First-principles data

formula; space group; method; result
monoclinic CaV₄O₆; #11; r²SCAN+U; "bulk over shear modulus 2.04; longitudinal sound speed 7.67 km/s; transverse sound speed 4.18 km/s; mean sound speed 4.66 km/s; Debye temperature 634 K; minimum lattice thermal conductivity 1.9 W/(m K)"
cubic PbMg₆O₈; #225; r²SCAN+SOC; "valence spin splitting 0.00 meV; valence spin splitting coefficient α 0.00 eV Å; conduction spin splitting 0.00 meV; conduction spin splitting coefficient α 0.00 eV Å"